Crystal, Symmetry, System, Theory, Remark, Result
an O vacancy near the interface of amorphous Al2O3 on β-Ga2O3(-201), -, "5.0 Å into the amorphous Al2O3 from interface 1, at a site bonded to 3 Al", hybrid DFT (HSE06), one site in one model; a metastable level; this method missed its lab check, "(+1/0) charge-state transition level above the valence-band edge of β-Ga2O3 4.06 eV; transition level below conduction band of β-Ga2O3 (+1/0) 0.13 eV; E_t − E_v (+1/0), a-Al2O3 3.39 eV; E_CBM(a-Al2O3) − ε(+1/0) 2.05 eV"
bare Ru(0001), -, "band of the symmetric Ru-C stretch of CH3 bonded to three Ru (3 modes per cell) at the reacting site after the step AlMe2* → AlMe* + Me* (earlier: AlMe3 monomer dissociates at its bond to Me), 1.0 nm² cell", r2SCAN+rVV10, "not checked against measurements; one Me had left the Al atom beforehand, which the equation doesn't show; the product may have lower forms", IR intensity per cell with the field normal to the surface 1.0 km/mol
CoSi2, Fm-3m, "Bi on Si's site, rich limits set by the pure elements or spontaneous vacancies, ignoring other compounds", optB86b-vdW on r2SCAN geometries, not checked against measurements, "solution energy of Bi under Co-rich conditions, relative to bulk Bi 2.52 eV; solution energy of Bi under Si-rich conditions, relative to bulk Bi 3.20 eV"
"Si–O bond scission in aqueous SiF3-OSi(OH)F2, a molecular model of SiO2, by H2O with the aid of H3PO4", -, "explicit solvation by 3 further H2O, 1 mol dm⁻³ etchant, by an associative mechanism", LC-ωPBE-D3(BJ)/SMD//B3LYP-D4, this method missed its lab check; a lower path may exist, "Gibbs free energy barrier at 25 °C (largest rise from the reactants or any preceding minimum, including off-path minima) 55.4 kJ/mol; log10(k_Eyring/s⁻¹) per bond at 25 °C with 1 mol/L etchant 3.1"
B4 ZnO, -, "Ag–Li complex (AgZn–LiZn), charge 0, spin 1, about Cs symmetry, nucleus: Zn with 4 O at 1.92 to 2.01 Å, 3.34 Å from the atom with the most spin, mean of 2 alike", PBEsol on HSE06 geometries, "the sign means little, as η is near 1", ⁶⁷Zn quadrupolar coupling constant C_Q -11.3 MHz
H at the Σ9 (221)[1-10] symmetric tilt grain boundary in fcc Ir, -, "interstitial dopant, areal concentration 1.13×10¹⁸ m⁻²", PBEsol+SOC + Landauer transport, the same calculation in r2SCAN missed its lab check on pure metals' clean boundaries; may not be converged, "solute-induced increase in specific grain boundary resistance 0.011 fΩ m²; resistance-area product 0.683 fΩ m²; R̄ 56.1 %; area-normalised Landauer conductance, G/A 0.8214 ×10¹⁵ S/m²"
aqueous [As(C3H3O4)2(OH)4]⁻, -, "octahedral, singlet, ligand bound by 2 carboxyl O, protonated at carboxyl O ×2; ligand, in any protonation state: malonate", ωB97M-V/SMD//B3LYP-D4 with 12 explicit outer waters, -, Σq_IAO(outer H2O) -0.23 e
Ta4N5 (tantalum nitride), "I4/m, No. 87", "Na impurity, rich limits from the elemental reference phases or the onset of spontaneous vacancy formation, neglecting secondary compound phases", DFT (r2SCAN), not checked against measurements; this route is in doubt, "activation energy for interstitial diffusion at equilibrium under Ta-rich conditions, referenced to the most stable site 5.35 eV; activation energy for interstitial diffusion at equilibrium under N-rich conditions, referenced to the most stable site 6.29 eV"
a single Al adatom on Mg(0001), -, -, r2SCAN+rVV10, this method missed its lab check on metal adatoms, "E_ad, free-atom reference (negative for exothermic adsorption) -2.151 eV"
Ga-Zn-O in the amorphous phase (Ga:Zn at. ratio 2:1), -, "O atom (of a hydroxyl; neighbours Ga at 1.87 Å (which has 5 O), Ga at 1.98 Å (5 O); H at 0.980 Å; 0.98 Å from the defect) at interstitial H (charge +1; as a hydroxyl; nearest metals Ga at 2.4 Å, Zn at 2.5 Å, Ga at 2.6 Å, Ga at 3.0 Å and Ga at 3.1 Å), broadening width 1 eV, energies corrected to reproduce the experimental peak in ZnO", r2SCAN with half a core hole, not checked against measurements; a learned potential made the glass, absolute height of the 1st of 3 peaks in the oxygen K-edge absorption spectrum 0.81 Mb; σ_abs at O K-edge peak 2 of 3 1.61 Mb; O K-edge NEXAFS cross section at the 3rd of 3 maxima 0.63 Mb
metal-ferroelectric-metal stack of (111)-oriented Pca2_1 Hf0.5Zr0.5O2 and Rh(111) electrodes at zero bias, -, "6 cation planes thick, ordered alloy, fcc Rh strained to fit the film, abrupt single-domain model, polarization counted from cubic fluorite, with 1/2 O removed and 1/2 F added for each outermost cation at its top interface, polarized away from the top interface", PBEsol with a finer k-mesh on r2SCAN+rVV10 geometries, the same calculation in HSE06 missed its lab check, φ_Bn at the interface where P points from the electrode into the film 1.51 eV; electron Schottky barrier height with polarization pointing toward the interface 1.89 eV; Φ_p (P pointing away from the interface) 2.48 eV; Schottky barrier for holes Φ_Bp (P toward the contact) 2.10 eV
Zn_4 cluster on the clean InP(110) surface, -, "most stable structure located, not reacted with the substrate", r2SCAN+rVV10, this method missed its lab check; the intact adatom is only metastable; the flat form isn't level, cluster binding energy per atom vs. separated adatoms on the surface (positive = bound) 0.00 eV
"Si(111) with each top Si singly capped by OH, 5.2 OH per nm² of which are replaced by Cl", -, "reaction OH(surface) + 1/2 Cl2(g) → Cl(surface) + 1/2 O2(g) + 1/2 H2(g), lateral cell area of 1.15 nm²", HSE06//r2SCAN+rVV10, r2SCAN+rVV10 missed its lab check on metals, average reaction energy from zero to this coverage 1.51 eV
sinoite (Si2N2O), -, "Al–O complex (AlSi–ON), charge -1, spin 1/2, about C1 symmetry, nucleus: Al with 2 O at 1.71 to 1.74 Å and 2 N at 1.83 to 1.84 Å, part of the defect, 3.65 Å from the atom with the most spin", PBEsol on HSE06 geometries, "this charge is never the stable one; the sign means little, as η is near 1", ²⁷Al C_Q -2.96 MHz
the reaction SiH4* → SiH3* + H* on Si-terminated TaSi2(10-12) precovered with 7.9 CH3 per nm², -, 1.53 nm² cell, harmonic transition-state theory on optB88-vdW//rev-vdW-DF2, "the same calculation in rev-vdW-DF2 missed its lab check on clean surfaces' barriers; the surface itself rearranges; the layer rearranges into a higher form than its reference, and a lower one may exist; it may split as it lands; the layer has a lower arrangement that the search missed", log10 k_fwd (s⁻¹) at 200 °C 11.0; log10 k_fwd (s⁻¹) at 300 °C 11.4; log10 k_fwd (s⁻¹) at 400 °C 11.6
the gas-phase dissociation YCl3(NMe3) → YCl3 + NMe3, -, -, r2SCAN-D4//ωB97X-D3(BJ), not checked against measurements, dissociation energy at 0 K 1.70 eV
"interstitial Nb atom in amorphous hydrogenated silicon nitride, a-SiN:H, containing 20 at.% H", -, Fermi level at the middle of the band gap, DFT (r2SCAN), not checked against measurements; the glass is a bond-switching model; no lower charge was tried, thermodynamically stable charge state 0.00 e
Au on Si's site near the interface of pseudomorphic Si0.75Ge0.25 on Si(001), -, "2.1 Å from interface 1 on the Si0.75Ge0.25 side, site with 4 Si neighbors", DFT (r2SCAN), one site in one model; one charge is only metastable, (+1/0) charge transition level above the VBM of Si0.75Ge0.25 -0.04 eV; (-1/-2) charge transition level above the VBM of Si0.75Ge0.25 0.69 eV
Mo(OH)Cl4(ads) → MoCl4(ads) + OH(ads) on Mo/Si-terminated t-MoSi2(110), -, -, harmonic transition-state theory on RPBE//rev-vdW-DF2, -, log10 k_fwd (s⁻¹) at 200 °C 6.3; log10 k_fwd (s⁻¹) at 300 °C 7.5; log10 k_fwd (s⁻¹) at 400 °C 8.4; log10 of the reverse reaction rate per site in s⁻¹ at unit coverages and 300 °C 5.4
rutile (TiO2), -, "vanadium substituting for Ti, charge 0, spin 1/2, about C2v symmetry, nucleus: O with 3 Ti at 1.93 to 2.00 Å, 5.45 Å from the atom with the most spin, mean of 4 alike", r2SCAN on HSE06 geometries, "its structure isn't quite that of the measured centre; the sign means little, as η is near 1", ¹⁷O quadrupolar coupling constant C_Q 1.30 MHz
amorphous Ga-Zn oxide (Ga:Zn = 5:1), -, "O atom (bonded to 3 Ga and 1 Zn; to 2 Ga and 1 Zn without the defect; 2.48 Å from the defect) at an O vacancy (charge 0; the missing O was bonded to 2 Ga and 1 Zn; nearest metals Ga at 1.3 Å, Zn at 1.8 Å, Ga at 2.4 Å, Ga at 2.9 Å and Zn at 3.5 Å)", LAK on r2SCAN geometries, such values missed their lab check; a learned potential made the glass, ¹⁷O quadrupole coupling constant (C_Q) 3.20 MHz
zinc-blende AlAs, F-43m, "Si on Al's site next to interstitial H, charge 0, atom: Si with 1 H at 1.55 Å and 4 As at 2.39 to 2.84 Å, part of the defect", PBEsol ΔSCF on r2SCAN geometries, such values missed their lab check; one k-point can split like atoms by about 0.3 eV; the frozen core may make Si's shifts 10 to 20% too large, Si 2p core-level binding energy shift relative to substitutional Si on the Al site in charge state +1 -0.73 eV
m-HfO2, -, "Y–Cu complex (Y_Hf–Cu_i), charge -1, spin 1/2, about C1 symmetry, nucleus: Cu with 3 O at 1.94 to 2.19 Å and 4 Hf at 2.57 to 2.75 Å, part of the defect and with the most spin", hybrid DFT (HSE06), this charge is never the stable one, Voronoi atomic spin population ρ 0.264 electrons; spin-up minus spin-down s occupation in the atom's PAW sphere 0.076 electrons; p-projected spin magnetization within the atom's PAW sphere 0.030 electrons; N_d↑ − N_d↓ in the atom's PAW sphere 0.017 electrons
"loss of H⁺ and H2O from [Cr(C2H8NO)(OH)(H2O)4]³⁺ in aqueous solution, giving [Cr(C2H6NO)(H2O)4]²⁺", -, "ligand, in any protonation state: ethanolamine", LC-ωPBE-D3(BJ)/SMD//B3LYP-D4 with no outer waters and a literature proton hydration energy, the same calculation in ωB97M-V/SMD missed its lab check; the method's mean absolute error on like measurements is 4.1 log units, pKa (25 °C) -2.3